First-principles data

Mo$_{3}$W$_{5}$N$_{8}$ in C2/m by PET-OMat-S (machine-learned potential) => VRH shear modulus G 205.3 GPa, VRH-averaged elastic modulus E 521.5 GPa, highest phonon frequency at q = 0 for the cell used in the calculation 596.9 cm⁻¹, mixing energy relative to MoN and WN in the P63/mmc structure 3.229 meV/atom, Poisson's ratio ν$_{H}$ in the Hill approximation 0.270, longitudinal acoustic velocity (polycrystalline average) 6.966 km s⁻¹
Cd$_{2}$Hg$_{3}$SeTe$_{4}$ in C2 by Stillinger-Weber (force field) => VRH shear modulus G 17.61 GPa, VRH-averaged elastic modulus E 46.65 GPa, highest phonon frequency at q = 0 for the cell used in the calculation 224.3 cm⁻¹, mixing energy relative to Cd$_{5}$SeTe$_{4}$ and Hg$_{5}$SeTe$_{4}$ in the I$\bar{4}$ structure -3.287 meV/atom, Poisson's ratio ν$_{H}$ in the Hill approximation 0.324, longitudinal acoustic velocity (polycrystalline average) 3.062 km s⁻¹
MoWCoNi$_{2}$Si$_{4}$ in Cm by PET-OMat-S (machine-learned potential) => VRH shear modulus G 52.43 GPa, VRH-averaged elastic modulus E 143.0 GPa, highest phonon frequency at q = 0 for the cell used in the calculation 363.0 cm⁻¹, mixing energy relative to W$_{2}$CoNi$_{2}$Si$_{4}$ and Mo$_{2}$CoNi$_{2}$Si$_{4}$ in the Imm2 structure 0.841 meV/atom, Poisson's ratio ν$_{H}$ in the Hill approximation 0.364, longitudinal acoustic velocity (polycrystalline average) 5.757 km s⁻¹
La$_{2}$GeS$_{5}$ in Pbam by SevenNet-l3i5 (machine-learned potential) => VRH shear modulus G 32.66 GPa, VRH-averaged elastic modulus E 85.77 GPa, Poisson's ratio ν$_{H}$ in the Hill approximation 0.313, longitudinal acoustic velocity (polycrystalline average) 4.979 km s⁻¹, transverse elastic wave velocity in the polycrystal 2.597 km s⁻¹, Debye temperature Θ$_{D}$ from the average sound velocity 309.2 K
Ga4TeS3 in Cm by rVV10 => VRH shear modulus G 16.26 GPa, VRH-averaged elastic modulus E 41.39 GPa, Poisson's ratio ν$_{H}$ in the Hill approximation 0.273
Zr4C2TeSe in P-6m2 by MACE-MPA-0 (machine-learned potential) => VRH shear modulus G 86.65 GPa, VRH-averaged elastic modulus E 218.0 GPa, elastic modulus C$_{11}$ 253.2 GPa, elastic modulus C$_{12}$ 83.86 GPa, elastic modulus C$_{13}$ 105.0 GPa, elastic modulus C$_{33}$ 260.5 GPa
Ni$_{6}$Ge$_{2}$Si in P$\bar{6}$2m by MACE-MPA-0 (machine-learned potential) => VRH shear modulus G 64.39 GPa, VRH-averaged elastic modulus E 172.6 GPa, elastic modulus C$_{11}$ 286.6 GPa, elastic modulus C$_{12}$ 146.4 GPa, elastic modulus C$_{13}$ 155.4 GPa, elastic modulus C$_{33}$ 183.6 GPa
V$_{3}$W$_{3}$Mo in P$\bar{1}$ by MACE-MPA-0 (machine-learned potential) => VRH shear modulus G 94.30 GPa, VRH-averaged elastic modulus E 254.8 GPa, Poisson's ratio ν$_{H}$ in the Hill approximation 0.351, longitudinal acoustic velocity (polycrystalline average) 5.711 km s⁻¹, transverse elastic wave velocity in the polycrystal 2.735 km s⁻¹, Debye temperature Θ$_{D}$ from the average sound velocity 370.8 K
CoPt$_{2}$Cu in R3m by EAM (force field) => VRH shear modulus G 59.34 GPa, VRH-averaged elastic modulus E 161.4 GPa, elastic modulus C$_{11}$ 299.1 GPa, elastic modulus C$_{12}$ 163.4 GPa, elastic modulus C$_{13}$ 132.3 GPa, elastic modulus C$_{33}$ 284.0 GPa
RbCdInIBr$_{5}$ in P1 by MACE-MPA-0+D3(BJ) (machine-learned potential) => VRH shear modulus G 4.57 GPa, VRH-averaged elastic modulus E 12.20 GPa, highest phonon frequency at q = 0 for the cell used in the calculation 181.1 cm⁻¹, Poisson's ratio ν$_{H}$ in the Hill approximation 0.335, longitudinal acoustic velocity (polycrystalline average) 2.095 km s⁻¹, transverse elastic wave velocity in the polycrystal 1.043 km s⁻¹
double perovskite La$_{2}$FeCoO$_{6}$ in R$\bar{3}$ by PET-OMat-S+D3(BJ) (machine-learned potential) => VRH shear modulus G 83.46 GPa, VRH-averaged elastic modulus E 214.3 GPa, elastic modulus C$_{11}$ 278.4 GPa, elastic modulus C$_{12}$ 120.8 GPa, elastic modulus C$_{13}$ 102.2 GPa, elastic modulus C$_{33}$ 281.8 GPa
Sn3Ge4Se2Te5 in Cm by PET-OMat-S (machine-learned potential) (remark: doubtful: the cell is unstable against strain in DFT) => VRH shear modulus G 16.19 GPa, VRH-averaged elastic modulus E 41.15 GPa, Poisson's ratio ν$_{H}$ in the Hill approximation 0.271
TaNb$_{3}$C$_{5}$ in Cm by PET-OMat-S (machine-learned potential) => VRH shear modulus G 152.4 GPa, VRH-averaged elastic modulus E 376.5 GPa, highest phonon frequency at q = 0 for the cell used in the calculation 676.0 cm⁻¹, mixing energy relative to Ta$_{4}$C$_{5}$ and Nb$_{4}$C$_{5}$ in the I4/m structure 0.886 meV/atom, Poisson's ratio ν$_{H}$ in the Hill approximation 0.235, longitudinal acoustic velocity (polycrystalline average) 7.494 km s⁻¹
GaAlPSb in Cm by MACE-MPA-0 (machine-learned potential) => VRH shear modulus G 33.42 GPa, VRH-averaged elastic modulus E 86.22 GPa, Poisson's ratio ν$_{H}$ in the Hill approximation 0.290, hardness (Vickers, empirical estimate) 5.046 GPa, longitudinal acoustic velocity (polycrystalline average) 5.219 km s⁻¹, transverse elastic wave velocity in the polycrystal 2.838 km s⁻¹
PbGe$_{3}$O$_{8}$ in P2 by r²SCAN => VRH shear modulus G 98.37 GPa, VRH-averaged elastic modulus E 257.1 GPa, mixing energy relative to PbO$_{2}$ and GeO$_{2}$ in the Pbcn structure 58.77 meV/atom, Poisson's ratio ν$_{H}$ in the Hill approximation 0.307, longitudinal acoustic velocity (polycrystalline average) 6.870 km s⁻¹, transverse elastic wave velocity in the polycrystal 3.628 km s⁻¹
Co$_{4}$Cu in I4/m by SevenNet-l3i5 (machine-learned potential) => VRH shear modulus G 73.85 GPa, VRH-averaged elastic modulus E 198.2 GPa, elastic modulus C$_{11}$ 282.7 GPa, elastic modulus C$_{12}$ 152.0 GPa, elastic modulus C$_{13}$ 186.3 GPa, elastic modulus C$_{33}$ 264.4 GPa
K2Rh2Se3S in Cm by HSE => VRH shear modulus G 34.65 GPa, VRH-averaged elastic modulus E 87.67 GPa, mixing energy relative to KRhSe$_{2}$ and KRhS$_{2}$ in the P$\bar{3}$m1 structure 8.246 meV/atom, Poisson's ratio ν$_{H}$ in the Hill approximation 0.265, longitudinal acoustic velocity (polycrystalline average) 4.580 km s⁻¹, transverse elastic wave velocity in the polycrystal 2.590 km s⁻¹
Sc$_{2}$Te$_{3}$ in R$\bar{3}$ by GGA-PBEsol => VRH shear modulus G 26.27 GPa, VRH-averaged elastic modulus E 64.09 GPa, elastic modulus C$_{11}$ 69.01 GPa, elastic modulus C$_{12}$ 19.89 GPa, elastic modulus C$_{13}$ 24.31 GPa, elastic modulus C$_{33}$ 68.05 GPa
Y$_{3}$GaSe$_{2}$ in Immm by MACE-MPA-0 (machine-learned potential) => VRH shear modulus G 43.10 GPa, VRH-averaged elastic modulus E 106.8 GPa, Poisson's ratio ν$_{H}$ in the Hill approximation 0.239, longitudinal acoustic velocity (polycrystalline average) 4.766 km s⁻¹, transverse elastic wave velocity in the polycrystal 2.791 km s⁻¹, Debye temperature Θ$_{D}$ from the average sound velocity 316.2 K
Sc$_{8}$Se$_{5}$S in Immm by MACE-MPA-0 (machine-learned potential) => VRH shear modulus G 35.30 GPa, VRH-averaged elastic modulus E 89.94 GPa, highest phonon frequency at q = 0 for the cell used in the calculation 328.0 cm⁻¹, mixing energy relative to Sc$_{4}$S$_{3}$ and Sc$_{4}$Se$_{3}$ in the Cmmm structure 11.45 meV/atom, Poisson's ratio ν$_{H}$ in the Hill approximation 0.274, longitudinal acoustic velocity (polycrystalline average) 5.109 km s⁻¹
TiTa$_{2}$Si$_{2}$Ge$_{4}$ in C2 by PET-MAD-S 1.6 (machine-learned potential) => VRH shear modulus G 112.8 GPa, VRH-averaged elastic modulus E 266.8 GPa, highest phonon frequency at q = 0 for the cell used in the calculation 329.8 cm⁻¹, mixing energy relative to TiTa$_{2}$Ge$_{6}$ and TiTa$_{2}$Si$_{6}$ in the C222 structure 12.77 meV/atom, Poisson's ratio ν$_{H}$ in the Hill approximation 0.182, longitudinal acoustic velocity (polycrystalline average) 5.633 km s⁻¹
W$_{3}$MoGe$_{2}$Si$_{6}$ in C2/m by SevenNet-0 (machine-learned potential) => VRH shear modulus G 55.20 GPa, VRH-averaged elastic modulus E 151.4 GPa, Poisson's ratio ν$_{H}$ in the Hill approximation 0.371
Ta$_{2}$Mo$_{5}$ in R$\bar{3}$m by EAM (force field) => VRH shear modulus G 104.5 GPa, VRH-averaged elastic modulus E 274.1 GPa, elastic modulus C$_{11}$ 385.2 GPa, elastic modulus C$_{12}$ 175.5 GPa, elastic modulus C$_{13}$ 170.4 GPa, elastic modulus C$_{33}$ 376.8 GPa
MgCdHg$_{2}$Te$_{4}$ in R3m by GGA-PBEsol => VRH shear modulus G 13.18 GPa, VRH-averaged elastic modulus E 35.64 GPa, elastic modulus C$_{11}$ 62.42 GPa, elastic modulus C$_{12}$ 32.02 GPa, elastic modulus C$_{13}$ 27.00 GPa, elastic modulus C$_{33}$ 63.61 GPa